DFT results

Calculations on Ta at the bcc Mo Σ9 (221)[1-10] symmetric tilt GB (substituting for Mo 1.1 Å from the boundary plane, one solute atom per 0.89 nm²) with r²SCAN (remark: this method missed its lab check) yield a segregation energy from substitutional solution in bulk molybdenum (negative when the solute is bound) of -0.03 eV. With r²SCAN, we obtain for an O atom (bonded to 1 In, 1 Ga and 2 Zn; 2.50 Å from the defect) at an O vacancy (charge +2; the missing O was bonded to 2 Ga and 1 Zn; nearest metals Ga at 1.8 Å, Ga at 2.0 Å, Zn at 2.3 Å, Zn at 3.0 Å and Zn at 3.7 Å) in InGaZnO4 (amorphous, low density, 5.24 g/cm³) (remark: not checked against measurements; a learned potential made the glass; includes a lasting rearrangement of the glass; without the cell's charged background, about 0.2 eV higher per unit of positive charge; with the core hole its sign may differ) an initial-state chemical shift of the O 1s binding energy from its mean in the defect-free film of 0.55 eV and an O 1s binding energy shift in the initial-state approximation, relative to the same atom without the defect of 0.43 eV.